At the PET-OMat-S (machine-learned potential) level, monoclinic Sn7HfB4N4 [#8] shows a ΔEf of 0.2 eV/atom.
At the SG4 level, orthorhombic tungsten tantalum rhenium telluride WTaRe2Te8 [#44] (remark: doubtful: it includes the strain energy of another functional's geometry) shows a ΔEf of 0.0 eV/atom.